W2ScLaN6 (space group C2/c), (110) slab
functional: r2SCAN meta-GGA
remark: perhaps lowered by a distortion
specific surface energy: 1.13 J m⁻²

ordered TiGe1.5Si0.5 (space group C2221)
functional: r2SCAN meta-GGA
shear modulus G: 99 GPa
Young modulus: 237 GPa